Relaxed structures from a DFT study of O on As's site at the Al core of the 90° Shockley partial in AlAs (F-43m)

They can include metastable forms and reference structures, such as a clean host or a free molecule. Learned potentials proposed many of the starting structures, and made any amorphous part.

The defect in the dipole's cell (Al288As287O, charge +1), relaxed in r2SCAN:
576
Lattice="19.6482 -19.728 0.0167 22.0094 19.728 -0.0284 0 0 16.0645" pbc="T T T"
Al 22.753 -16.023 0.012
Al 18.011 -12.735 0.009
As 10.983 -10.281 0.021
As 17.977 -10.267 0.006
Al 20.303 -9.451 0.004
As 20.335 -6.985 0.005
As 27.226 -7.009 0.002
Al 15.698 -6.173 0.001
Al 22.658 -6.162 0.003
Al 29.536 -6.223 0.022
Al 8.601 -6.135 0.003
As 29.597 -3.753 0.018
As 8.507 -3.675 0.003
As 22.78 -3.697 0
Al 3.82 -2.859 0.008
Al 18.194 -2.831 0.036
Al 1.115 0.422 0.01
Al 8.017 0.411 0.042
Al 20.798 0.441 0.033
As 35.478 2.831 0.009
As 21.181 2.881 0.001
As 14.446 2.986 0.002
Al 23.517 3.715 -0.003
Al 37.806 3.705 -0.016
Al 16.701 3.81 -0.007
As 30.648 6.108 0.038
As 16.761 6.239 0.001
As 23.631 6.173 0
Al 19.061 7.023 -0.003
Al 25.962 6.987 0.005
Al 32.986 6.958 0.002
As 12.158 9.426 -0.014
As 19.071 9.471 0.005
As 25.996 9.451 0
Al 14.457 10.227 0.025
Al 21.372 10.294 -0.004
Al 28.322 10.274 0.01
As 28.293 12.742 -0.009
As 21.326 12.752 -0.009
Al 16.719 13.489 -0.004
Al 23.634 13.574 -0.012
As 23.518 16.033 -0.025
Al 18.884 16.833 -0.024
As 3.457 -0.412 0.068
As 18.416 -0.376 0.102
Al 30.632 3.626 0.099
As 14.427 12.673 0.072
Al 31.914 -3.021 0.229
Al 14.277 0.6 0.614
As 32.47 -0.613 0.743
Al 11.796 0.562 1.429
As 34.774 -0.615 1.748
As 12.096 -3.699 1.852
As 28.835 -0.479 1.942
Al 24.345 0.429 1.935
As 11.034 2.896 1.911
As 16.987 -16.841 2.012
Al 19.302 -16.013 2.016
As 19.179 -13.554 2.015
As 26.081 -13.539 1.994
Al 14.48 -12.773 2.019
Al 21.493 -12.737 2.013
As 14.473 -10.289 2.013
As 21.452 -10.275 2.011
As 28.342 -10.286 1.998
Al 16.809 -9.459 2.016
Al 23.762 -9.453 2.011
Al 30.655 -9.529 2.01
Al 9.807 -9.442 2.034
As 30.641 -7.093 2.016
As 9.789 -6.956 2.021
As 16.85 -6.98 2.018
As 23.785 -6.994 2.009
Al 12.131 -6.182 1.953
Al 19.194 -6.165 2.014
Al 26.097 -6.192 2.007
As 5.038 -3.668 2.024
As 19.324 -3.7 2.019
As 26.187 -3.728 2.001
Al 14.496 -3.339 1.981
Al 35.145 -3.047 2.018
Al 21.666 -2.859 2.006
Al 28.494 -2.94 2.017
As 21.984 -0.408 1.989
Al 4.67 0.427 2.048
Al 39.328 0.434 1.967
As 4.253 2.872 1.999
As 17.762 2.935 2.009
As 24.685 2.875 1.993
Al 34.199 3.579 2.02
Al 6.524 3.739 1.972
Al 20.075 3.73 2.01
Al 27.054 3.675 2.003
Al 13.273 3.83 1.96
As 27.133 6.142 2.009
As 34.149 6.076 2.003
As 20.179 6.184 2.01
As 13.308 6.256 2.001
Al 8.728 7.001 1.958
Al 15.614 7.014 2.014
Al 22.49 7.01 2.008
As 29.497 9.429 2.021
As 15.615 9.453 2.031
As 22.524 9.471 2.007
Al 17.912 10.268 2.014
Al 24.841 10.294 2.007
As 17.869 12.72 2.015
As 24.812 12.759 2
Al 20.16 13.557 2.001
Al 27.132 13.595 2.003
As 20.041 16.015 1.986
Al 22.33 16.855 1.981
As 22 19.31 1.982
Al 32.93 -6.306 2.123
Al 7.362 -2.791 2.05
O 15.403 0.252 2.139
Al 17.216 0.541 2.069
Al 29.478 6.946 2.05
As 7.061 -0.344 2.159
As 31.763 2.777 2.155
As 32.885 -3.868 2.267
Al 31.068 0.408 2.476
As 12.006 -0.457 3.678
Al 14.354 0.431 3.718
As 38.12 -0.42 3.918
Al 27.685 0.411 3.897
Al 35.739 0.417 3.886
As 14.364 2.889 3.943
Al 9.914 3.764 3.936
As 20.457 -16.847 4.022
Al 22.761 -16.023 4.024
As 15.682 -13.568 4.022
As 22.638 -13.566 4.021
Al 18.009 -12.74 4.022
Al 24.939 -12.748 4.014
As 10.985 -10.289 4.035
As 17.979 -10.274 4.021
As 24.888 -10.295 4.016
Al 20.303 -9.456 4.019
Al 27.192 -9.503 4.009
Al 13.312 -9.428 4.017
As 27.182 -7.062 4.016
As 20.338 -6.992 4.018
As 13.323 -6.934 3.997
Al 29.498 -6.346 4.025
Al 22.657 -6.165 4.015
Al 15.678 -6.141 4.016
Al 8.676 -6.018 4.041
As 29.483 -3.925 4.009
As 36.282 -3.767 4.048
As 22.775 -3.704 4.013
As 15.766 -3.62 4.025
As 8.715 -3.495 4.035
Al 3.801 -2.868 4.023
Al 25.095 -2.883 4.006
Al 11.194 -2.781 3.96
Al 18.175 -2.822 3.993
As 3.467 -0.415 4.011
As 18.43 -0.369 4.008
As 25.378 -0.425 3.974
Al 1.141 0.427 3.995
Al 20.829 0.441 3.985
As 28.207 2.833 4.033
As 21.197 2.884 4.01
As 35.456 2.859 4.008
As 7.618 2.979 3.997
Al 23.532 3.712 4.003
Al 37.802 3.698 3.986
Al 16.644 3.752 4.013
As 9.877 6.212 3.956
As 16.732 6.195 4.027
As 23.646 6.177 4.01
Al 32.989 6.947 4.019
Al 12.166 7.016 4.011
Al 19.038 6.998 4.019
Al 25.976 7 4.014
As 12.154 9.452 4.019
As 19.06 9.45 4.019
As 26.02 9.474 4.013
Al 14.465 10.216 4.049
Al 21.361 10.282 4.015
Al 28.35 10.316 4.023
As 21.319 12.741 4.009
As 28.355 12.805 4.009
Al 16.72 13.505 4.032
Al 23.625 13.566 4.005
As 23.505 16.024 3.991
Al 18.881 16.855 3.985
As 30.644 6.102 4.082
As 14.445 12.651 4.091
Al 8.141 0.576 4.234
Al 30.618 3.62 4.151
Al 31.693 -3.046 4.27
As 31.173 -0.626 4.805
Al 10.5 0.554 5.358
As 28.858 -0.625 5.779
As 34.802 -0.48 5.926
Al 39.309 0.423 5.936
As 11.011 2.909 5.929
As 16.968 -16.85 6.024
Al 19.291 -16.023 6.029
As 19.171 -13.561 6.032
As 26.078 -13.536 6.032
Al 14.516 -12.731 6.032
Al 21.487 -12.744 6.03
As 14.491 -10.259 6.021
As 21.443 -10.282 6.03
As 28.343 -10.288 6.017
Al 23.753 -9.462 6.022
Al 30.65 -9.509 6.047
Al 9.825 -9.414 6.043
Al 16.82 -9.433 6.022
As 16.855 -6.959 6.017
As 23.768 -7.006 6.027
As 9.836 -6.92 6.039
Al 26.08 -6.22 6.026
Al 12.181 -6.079 6.031
Al 19.193 -6.144 6.015
As 26.146 -3.766 6.024
As 5.016 -3.697 6.022
As 19.303 -3.679 6.003
As 12.247 -3.59 6.035
Al 28.456 -3.047 6.007
Al 21.652 -2.854 6.012
Al 35.121 -2.945 6.037
Al 7.328 -2.805 6.03
As 21.968 -0.403 5.992
As 15.016 -0.312 6.036
Al 4.517 0.42 6.048
Al 24.31 0.441 5.988
As 4.243 2.879 6.019
As 17.754 2.88 6.016
As 24.669 2.886 6.017
Al 6.522 3.742 6.021
Al 13.29 3.706 5.98
Al 20.064 3.71 6.019
Al 27.025 3.701 6.017
As 13.306 6.163 5.996
As 20.178 6.17 6.024
As 27.129 6.165 6.028
As 34.198 6.157 6.026
Al 8.731 6.992 5.976
Al 15.596 6.99 6.039
Al 22.489 6.998 6.019
As 22.521 9.459 6.021
As 29.507 9.458 6.036
Al 17.91 10.249 6.029
Al 24.837 10.282 6.02
As 17.877 12.698 6.028
As 24.802 12.744 6.012
Al 20.16 13.56 6.015
Al 27.12 13.575 6.012
As 20.041 16.023 5.996
Al 22.332 16.862 5.997
As 22.017 19.321 5.97
As 30.638 -7.069 6.055
Al 32.938 -6.298 6.111
Al 14.632 -2.752 6.066
As 6.806 -0.397 6.073
Al 17.383 0.432 6.088
Al 34.277 3.692 6.052
Al 29.472 6.979 6.065
As 15.609 9.433 6.056
As 32.902 -3.857 6.198
As 31.943 2.832 6.174
Al 32.587 0.452 6.488
As 10.25 -0.415 7.671
Al 10.832 -2.793 7.946
As 25.522 -0.415 7.943
Al 27.915 0.419 7.911
Al 35.962 0.397 7.887
Al 9.908 3.748 7.946
As 20.45 -16.849 8.038
Al 22.752 -16.022 8.04
As 15.685 -13.558 8.043
As 22.642 -13.559 8.038
Al 18.01 -12.727 8.041
Al 24.935 -12.708 8.028
As 17.974 -10.257 8.037
As 24.9 -10.256 8.032
Al 27.212 -9.464 8.024
Al 13.322 -9.436 8.034
Al 20.299 -9.441 8.035
As 13.364 -6.961 8.011
As 20.326 -6.973 8.033
As 27.224 -7.007 8.036
Al 22.65 -6.154 8.032
Al 15.702 -6.13 8.031
As 36.275 -3.792 8.025
As 8.518 -3.676 8.047
As 15.834 -3.667 8.016
As 22.768 -3.687 8.026
Al 3.821 -2.859 8.04
Al 18.196 -2.852 8.034
Al 25.096 -2.864 8.022
As 18.579 -0.416 8.036
As 38.268 -0.43 7.974
Al 1.123 0.422 8.038
Al 20.892 0.435 8.016
As 35.479 2.832 8.042
As 7.649 2.873 8.011
As 21.199 2.884 8.028
As 28.236 2.857 8.004
As 14.43 3.016 8.015
Al 23.527 3.72 8.027
Al 37.807 3.707 8.018
Al 16.708 3.773 8.031
As 9.869 6.194 7.978
As 16.763 6.212 8.04
As 23.638 6.177 8.032
Al 12.174 6.968 8.008
Al 19.058 7.016 8.034
Al 25.967 6.99 8.038
Al 32.988 6.966 8.036
As 12.16 9.41 8.021
As 19.07 9.465 8.039
As 26 9.454 8.033
Al 21.37 10.292 8.029
Al 28.326 10.278 8.045
As 28.298 12.743 8.026
As 21.326 12.751 8.024
Al 16.718 13.488 8.03
Al 23.633 13.574 8.021
As 23.518 16.033 8.006
Al 18.884 16.833 8.009
As 10.988 -10.272 8.055
Al 29.534 -6.223 8.057
Al 8.607 -6.131 8.05
As 29.594 -3.753 8.054
As 3.468 -0.41 8.09
Al 7.959 0.402 8.062
Al 30.631 3.63 8.131
As 30.65 6.113 8.071
Al 14.456 10.223 8.063
As 14.427 12.669 8.108
Al 13.998 0.621 8.222
Al 31.911 -3.021 8.263
As 32.465 -0.612 8.777
Al 11.69 0.594 9.375
As 34.771 -0.615 9.781
As 12.259 -3.584 9.889
As 10.99 2.913 9.949
As 16.99 -16.841 10.044
Al 19.305 -16.01 10.047
As 19.18 -13.549 10.046
As 26.077 -13.53 10.022
Al 21.493 -12.731 10.045
As 14.476 -10.282 10.046
As 21.448 -10.267 10.043
As 28.341 -10.285 10.027
Al 30.657 -9.537 10.043
Al 16.808 -9.438 10.047
Al 23.759 -9.447 10.042
As 30.641 -7.099 10.048
As 23.777 -6.986 10.041
Al 26.09 -6.187 10.039
Al 12.185 -6.067 9.985
Al 19.185 -6.15 10.048
As 26.176 -3.721 10.034
Al 35.144 -3.047 10.05
Al 21.656 -2.853 10.038
Al 28.485 -2.936 10.049
Al 14.692 -2.798 10.019
As 28.821 -0.474 9.976
As 22.008 -0.404 10.023
Al 24.359 0.431 9.971
Al 39.334 0.435 9.999
As 4.243 2.87 10.029
As 17.777 2.88 10.042
As 24.692 2.879 10.026
Al 20.077 3.716 10.042
Al 27.058 3.681 10.036
Al 6.508 3.75 9.996
Al 13.251 3.782 10.005
As 27.141 6.15 10.042
As 34.15 6.079 10.035
As 13.308 6.219 10.039
As 20.183 6.173 10.042
Al 8.727 7.001 9.984
Al 15.61 6.993 10.048
Al 22.491 7.007 10.041
As 22.524 9.468 10.039
Al 17.909 10.26 10.047
Al 24.84 10.293 10.04
As 17.867 12.714 10.048
As 24.811 12.758 10.032
Al 20.158 13.554 10.033
Al 27.131 13.595 10.036
As 20.04 16.013 10.018
Al 22.329 16.855 10.013
As 22.009 19.311 10.014
Al 14.481 -12.766 10.051
Al 9.826 -9.406 10.066
As 16.845 -6.962 10.05
As 9.839 -6.913 10.053
As 5.034 -3.67 10.056
As 19.313 -3.686 10.053
Al 7.359 -2.794 10.086
As 15.262 -0.404 10.099
Al 4.665 0.425 10.083
Al 17.537 0.423 10.07
Al 34.198 3.582 10.052
Al 29.486 6.96 10.083
As 15.614 9.436 10.064
As 29.514 9.446 10.053
Al 32.928 -6.306 10.156
As 7.049 -0.345 10.203
As 31.761 2.779 10.187
As 32.884 -3.869 10.299
Al 31.059 0.411 10.507
As 11.835 -0.401 11.705
As 38.121 -0.419 11.948
Al 27.676 0.414 11.938
Al 35.74 0.417 11.917
Al 24.939 -12.745 12.046
As 24.886 -10.292 12.046
Al 27.192 -9.503 12.04
Al 13.313 -9.41 12.044
As 27.18 -7.061 12.046
As 13.333 -6.918 12.023
As 29.481 -3.924 12.038
Al 25.086 -2.878 12.043
Al 11.197 -2.764 11.951
As 25.366 -0.419 12.025
Al 1.145 0.427 12.032
As 14.348 2.86 12.004
As 21.211 2.883 12.047
As 35.458 2.86 12.039
As 7.586 3.004 12.029
Al 16.64 3.7 12.043
Al 23.539 3.716 12.038
Al 37.804 3.699 12.017
Al 9.884 3.781 11.973
As 9.87 6.224 11.989
As 23.651 6.179 12.043
Al 12.17 6.998 12.046
Al 19.03 6.983 12.047
Al 25.979 7.003 12.046
As 19.056 9.439 12.05
As 26.023 9.475 12.044
Al 21.357 10.276 12.046
As 21.316 12.736 12.04
As 28.36 12.806 12.038
Al 23.622 13.564 12.036
As 23.501 16.022 12.023
Al 18.881 16.854 12.016
As 20.457 -16.847 12.055
Al 22.761 -16.023 12.059
As 15.683 -13.567 12.053
As 22.639 -13.566 12.052
Al 18.01 -12.734 12.053
As 10.99 -10.282 12.066
As 17.977 -10.266 12.051
Al 20.301 -9.446 12.053
As 20.329 -6.979 12.056
Al 29.495 -6.345 12.053
Al 22.65 -6.157 12.051
Al 15.682 -6.11 12.056
Al 8.681 -6.013 12.061
As 36.282 -3.767 12.079
As 22.762 -3.694 12.053
As 15.786 -3.639 12.075
As 8.716 -3.497 12.065
Al 3.796 -2.869 12.052
Al 18.17 -2.836 12.059
As 3.473 -0.414 12.055
As 18.567 -0.399 12.12
Al 14.112 0.399 12.133
Al 20.907 0.432 12.065
As 28.206 2.835 12.068
As 30.646 6.106 12.114
As 16.729 6.156 12.053
Al 32.99 6.954 12.05
As 12.156 9.439 12.051
Al 14.463 10.213 12.076
Al 28.353 10.319 12.052
As 14.445 12.649 12.121
Al 16.719 13.503 12.063
Al 30.617 3.623 12.183
Al 31.69 -3.044 12.3
Al 8.075 0.606 12.299
As 31.171 -0.625 12.835
Al 10.406 0.605 13.4
As 28.858 -0.626 13.813
As 14.491 -10.26 14.047
As 28.343 -10.286 14.05
Al 12.179 -6.079 14.046
As 12.243 -3.59 14.042
Al 28.456 -3.048 14.037
Al 7.316 -2.813 14.047
As 34.803 -0.48 13.956
Al 39.309 0.423 13.967
As 10.999 2.936 13.961
Al 13.292 3.695 14.025
Al 20.062 3.706 14.048
As 13.306 6.155 14.045
Al 8.73 6.995 14.014
Al 22.488 6.996 14.05
As 24.8 12.742 14.042
Al 20.159 13.559 14.046
Al 27.118 13.572 14.038
As 20.04 16.022 14.028
Al 22.331 16.862 14.03
As 22.016 19.321 14.003
As 16.968 -16.85 14.056
Al 19.291 -16.022 14.061
As 19.171 -13.561 14.063
As 26.075 -13.529 14.069
Al 14.516 -12.731 14.061
Al 21.488 -12.744 14.062
As 21.444 -10.282 14.06
Al 23.753 -9.463 14.055
Al 30.65 -9.506 14.072
Al 9.825 -9.416 14.072
Al 16.822 -9.438 14.06
As 30.638 -7.067 14.082
As 16.857 -6.965 14.052
As 23.768 -7.007 14.057
As 9.835 -6.922 14.065
Al 32.938 -6.297 14.14
Al 26.08 -6.221 14.057
Al 19.193 -6.142 14.068
As 26.146 -3.767 14.055
As 5.007 -3.7 14.051
As 19.301 -3.676 14.076
Al 21.651 -2.853 14.065
Al 35.121 -2.944 14.068
Al 14.629 -2.763 14.085
As 21.964 -0.402 14.102
Al 4.517 0.417 14.103
Al 17.369 0.427 14.109
Al 24.306 0.441 14.057
As 4.24 2.876 14.058
As 17.75 2.876 14.059
As 24.668 2.886 14.057
Al 27.025 3.701 14.053
Al 34.277 3.692 14.082
Al 6.514 3.751 14.063
As 20.176 6.167 14.054
As 27.129 6.164 14.061
As 34.198 6.156 14.056
Al 15.595 6.987 14.056
Al 29.471 6.978 14.098
As 15.609 9.431 14.081
As 22.519 9.457 14.052
As 29.507 9.458 14.067
Al 17.909 10.247 14.057
Al 24.836 10.28 14.05
As 17.876 12.697 14.059
As 32.902 -3.856 14.227
As 6.803 -0.407 14.152
As 31.943 2.832 14.205
As 15 -0.332 14.349
Al 32.587 0.452 14.517
As 10.357 -0.373 15.734
Al 10.804 -2.786 15.907
Al 27.922 0.416 15.948
Al 35.962 0.397 15.917
As 13.352 -6.979 16.036
As 25.534 -0.421 15.99
As 38.267 -0.431 16.005
As 7.66 2.876 16.044
As 28.237 2.854 16.038
Al 9.918 3.752 15.988
As 9.871 6.197 16.019
Al 12.169 6.988 16.037
As 20.449 -16.849 16.072
As 15.684 -13.56 16.073
As 22.642 -13.561 16.071
Al 24.935 -12.71 16.067
As 24.901 -10.258 16.065
Al 13.32 -9.456 16.06
Al 27.213 -9.465 16.058
As 36.275 -3.791 16.056
As 15.816 -3.671 16.059
Al 25.105 -2.869 16.057
